| compound | symmetry | case | theory | computed band-gap energy [eV] |
|---|---|---|---|---|
| Pd2 Ti1 Zn1 | P4/mmm | - | hybrid DFT (HSE06) | 0.00 |
| As1 Cs3 Cu2 P1 Rb1 | Pm | - | DSH | 2.11 |
| M-type lutetium tantalate | C2/c | -0.5% axial strain in the [001] direction | HISS | 6.56 |
| S6 Sn1 Ta1 Zr1 | P3m1 | at 1 gigapascals | HISS | 0.00 |